Calculated properties

crystal	space group	system	theory	remark	result
wurtzite AlN	P63mc	Si on Al's site next to Zn on Al's site, charge 0, C1 symmetry, atom: the defect's Si, with 4 N as neighbours	PBEsol at r2SCAN's lattice	-	Einstein wavenumber ν̃_E in the stiffest direction with the remaining atoms held fixed 577 cm^-1
the reaction Ir(CH2CHCH2)3* → Ir(CH2CHCH2)2(CH2CHCH)* + H* on Ir(211) precovered with 5.5 H per nm²	-	1.82 nm² cell	harmonic transition-state theory on RPBE//rev-vdW-DF2	the barrier may be too high, as the path starts above the reactants' lowest state; may be too fast, as any rise to the separated fragments isn't counted	log10 of the forward rate constant in s⁻¹ at 200 °C 8.5; log10 of the forward rate constant in s⁻¹ at 300 °C 9.4; log10 of the forward rate constant in s⁻¹ at 400 °C 10.0
Mo2C	Pbcn	Au migration by the vacancy mechanism, on Mo's site, paired with a vacancy of Mo, axes a < c < b	optB86b-vdW on r2SCAN geometries	not checked against measurements; activation energies built on it missed their lab check	E_m along [001] 2.90 eV; upper limit on the migration energy for diffusion in all three dimensions 2.99 eV; maximum saddle-point energy of the dopant-moving jumps, with the lowest dopant–vacancy pair as zero 2.69 eV
Mn substituting for Mo at the tetragonal MoSi2(110)/N-terminated TiN(111) coincidence interface	-	solute at the most compressed of the Mo sites, 0.71 nm² of interface per solute, matching 4:9 surface unit cells, rotated 0.1°, TiN at 0.9% and 0.6% strain	DFT (r2SCAN)	not checked against measurements; an idealized interface, with no sites tried inside the TiN	impurity segregation energy with respect to a substitutional lattice site in bulk MoSi2 (negative if bound) -1.27 eV
the aqueous cleavage of the Ge-H bond of GeH2(GeH3)-H (a cluster model of germanium) by F⁻ with NH4⁺	-	3 further explicit waters, etchant at 1 mol/L, its parts already together, direct path with no adduct	PBE0-D3(BJ)/SMD//B3LYP-D4	this method missed its lab check; ωB97M-V's barriers for Ge and SiGe are far above those from measured etch rates	activation free energy at 25 °C (largest rise from the reactants or any earlier minimum) 141.3 kJ mol⁻¹; log10 of the reaction rate per bond in 1/s from the Eyring equation at 25 °C with the preassociated etchant complex at 1 M -12.0
Ti(OiPr)4 adsorbed on hydroxylated rutile SnO2(110), with 4.7 terminal OH and 4.7 bridging OH per nm²	-	coverage 0.58 per nm², intact	ωB97M-V//r2SCAN+rVV10	not checked against measurements; depends on the slab's thickness; at best metastable, as a reacted form is lower in r2SCAN+rVV10	adsorption energy (negative if bound) -1.58 eV
B-niobium pentoxide	C2/c, no. 15	interstitial Ag	DD-RSH-CAM	a lower state may be missing; less sure for a partly filled d or f shell; a charge may not be stable; this method missed its lab check	triple donor level (3+/2+) above E_v 1.47 eV; triple donor level (3+/2+) below E_c 3.35 eV; double donor level (2+/+) above E_v 1.68 eV; double donor level (2+/+) below E_c 3.14 eV
α-cristobalite SiO2(101) surface with 4.9 single silanols/nm²	-	etch step (*O)3Si(CH3) + HF(g) + H2O(g) → (*O)3SiF + CH4(g) + H2O(g) (HF replacing CH3, with H2O as the proton's relay), simulation cell of 1.63 nm²	r2SCAN+rVV10	other bonds change too	ZPE correction to E_a (adsorbed state → TS) -0.06 eV; change in zero-point energy from the separated reactants to the transition state 0.13 eV; ZPE contribution to the overall reaction energy (reactants and products both separated) 0.05 eV
AlCu	C2/m, no. 12	Cu-site vacancy paired with interstitial H, Cu vacancy at the 4i site, nearest neighbor Al at 2.38 Å, β = 125°	r2SCAN + defect scattering theory	not checked against measurements	direction-averaged residual resistivity per atomic percent in the dilute limit 5.95 μΩ cm per at.%; dρ_0,a/dc (c → 0) 6.61 μΩ cm per at.%; specific residual resistivity along the b axis (dilute limit) 4.90 μΩ cm per at.%; residual resistivity increase per at.% of defects along [001], dilute limit 6.12 μΩ cm per at.%
pristine wurtzite ZnO(10-10)	-	C atom (in C2H3O2; bonded to 2 O and C) of reacted acetic acid (split into C2H3O2 (on Zn) and H (on O)), adsorbate coverage of 0.75 per nm²	r2SCAN ΔSCF on r2SCAN+rVV10 geometries	not checked against measurements; other products may be lower	initial-state C 1s binding energy shift with respect to C bound to 2 O and another C in gaseous AcOH 0.27 eV
TS2 (Si–N hydrolysis assisted by NH3, SiCN model cluster Si(CH3)(OH)2-NHSiH3, aqueous phase)	-	3 further explicit waters, etchant at 1 mol/L, associative path; at this point: H transfer	B3LYP-D4/C-PCM	-	d(Si–N) for the bond to the leaving group 1.924 Å; magnitude of the imaginary vibrational frequency 1068 cm^-1
baddeleyite (zirconia)	-	In incorporated on the Zr sublattice, charge 0, spin 1/2, about C1 symmetry, nucleus: O with 2 Zr at 2.04 to 2.11 Å and 1 In at 2.10 Å, 2.72 Å from the atom with the most spin	DD-PBE0 on HSE06 geometries	a lower, rearranged state exists	a_iso(¹⁷O) -5.71 MHz; electron–nuclear dipolar coupling constant T for ¹⁷O (A∥ = A_iso + 2T) -5.33 MHz; ¹⁷O quadrupolar coupling constant C_Q -2.49 MHz; Voronoi atomic spin population ρ 0.029 electrons
Ru(10-10) surface carrying 13.1 adsorbed fluorine atoms per nm², with no termination before adsorption	-	removal of one surface atom as RuF4(g), surface area of 0.92 nm² per cell	RPBE//r2SCAN+rVV10	not checked against measurements; an upper bound; r2SCAN+rVV10's magnetism here may be an artefact	energy required for removal at the least strongly held site found, any ligands being taken from the surface 2.44 eV
aqueous reaction Si(NH2)(OH)2-N(SiH3)2 + HF + HCl (Si–N cleavage, silicon nitride cluster model)	-	extra explicit H2O: 3, etchant: 1 mol/L, preassociated, mechanism: associative	ωB97M-V/SMD//B3LYP-D4	this method missed its lab check	Gibbs free energy of the product complex relative to the separated reactants at 25 °C -88.1 kJ mol⁻¹
pristine GaAs (110) facet	-	surface Ga atom (bonded to 3 As, and to Cl of the adsorbate; 0.3 Å below the adsorbate-free surface's top heavy atom) beside the adsorbed product of the step TiCl4 → TiCl3* + Cl*, adsorbate coverage of 0.74 per nm²	r2SCAN on r2SCAN+rVV10 geometries	the product may have lower forms	Q_Bader of Ga (ground state) 0.93 e; Bader charge of Ga with the core hole (hole charge included) 0.93 e
4H-silicon carbide	P6_3mc, no. 186	S incorporated on the C sublattice paired with B incorporated on the C sublattice, 4H polytype, charge +1, on the C site with 4 Si at 1.89 Å and the C site with 4 Si at 1.88 to 1.90 Å, atom: B with 4 Si at 1.87 to 1.92 Å, part of the defect	PBEsol ΔSCF on r2SCAN geometries	such values missed their lab check, which had only other elements	ΔE_B(B 1s) relative to B_Si (q = -1) -2.72 eV
ordered Hf0.5Zr0.5O2	Pc, no. 7	W incorporated on the Hf sublattice paired with Al incorporated on the Hf sublattice, polar orthorhombic phase, Hf and Zr in alternate (001) planes, charge -1, spin 1, about C1 symmetry, nucleus: Zr with 7 O at 2.09 to 2.29 Å, 3.38 Å from the atom with the most spin	r2SCAN on HSE06 geometries	hardly checked against measurements for such a metal; the isotropic part lacks core polarization; in a test radical the isotropic part was over 25% off the all-electron value	anisotropic component (A∥ − A_iso)/2 of the ⁹¹Zr hyperfine tensor -0.51 MHz
pentatitanium trisilicide (Ti5Si3)	P6_3/mcm, no. 193	Ge incorporated on the Si sublattice	DFT (r2SCAN)	-	local magnetic moment on Ge 0 μB; relaxation volume ΔV_rel 1.8 Å^3; closest Ge-Ti contact 2.58 Å; closest Ge-Si contact 3.04 Å
a-InGaZnO4 with OH (reconstructed), OH → Br at 5.2 nm⁻²	-	recoil ejection of GaBr from the surface, kick along the outward normal to the group GaBr as a whole with ligands that it shared with its neighbours, which has 4 Ga-O and 1 Br-In bonds to the surface and whose Ga lies 2.33 Å below the highest atom, 1.16 nm² cell at 0 K	DFT (r2SCAN)	a learned potential made the glass	average Bader charge on the bonded O neighbours prior to recoil -1.27 e
RuSi	Pm-3m	dissolved Mo, rich limits set by the pure elements or spontaneous vacancies, ignoring other compounds	optB86b-vdW on r2SCAN geometries	the same calculation in r2SCAN missed its lab check; may not be converged with the cell's size; this route is in doubt	activation energy for Ru-vacancy-mediated diffusion at equilibrium under Ru-rich conditions, referenced to the most stable site 4.78 eV; Q (V_Ru mechanism, equilibrium, Si-rich, from the most stable site) 4.18 eV
interstitial oxygen near the HfSiO4/Si(001) heterointerface	-	0.8 Å into the Si from interface 2, the lower (001) face of Si against HfSiO4, bonded to 2 Si at charge 0, bonded to 1 Hf + 1 Si at charge -2	TASK	one site in one model; shallow levels aren't counted; includes a wider rearrangement of the stack; the defect moves or rebonds away from this site; its depth differs with its charge	ground-state charge state in the p-type limit (E_F at the Si VBM) 0.00 e; most stable charge state for a Fermi level at the Si conduction-band edge -2 e
all-amorphous HfO2-on-InGaZn4O7 stack	-	O atom (bonded to 1 H at 0.98 Å, 1 Ga at 1.99 Å and 1 In at 2.20 Å; bonded to the added H; 5.3 Å into the amorphous InGaZn4O7 from the interface) at Al on Zn's site with added H (charge +2; 3.6 Å into the amorphous InGaZn4O7 from the interface) in a stack	HSE06 ΔSCF	atoms' shifts narrowly missed their lab check; one small model of the interface	oxygen 1s binding energy minus its average over the interior of the amorphous InGaZn4O7 lacking the defect 2.01 eV
β-Si3N4(0001) slab capped with 6.0 NH2/nm² and 6.0 NH/nm²	-	etch step (*N)2(*NH)SiF + HF(g) + H2O(g) → (*N)2SiF2···*NH2 + H2O(g) (HF adding across the Si-N back bond (to *NH), with H2O as the proton's relay; biaxially strained by -2%), simulation cell of 1.44 nm²	r2SCAN+rVV10	not checked against measurements	E(slab with both reactants co-adsorbed) − E(slab) − ΣE(isolated molecules) -1.38 eV
ZrN	Fm-3m	Sb on Zr's site	RPBE on r2SCAN geometries	not checked against measurements	heat of solution of antimony (references: bulk Sb and bulk Zr) 6.68 eV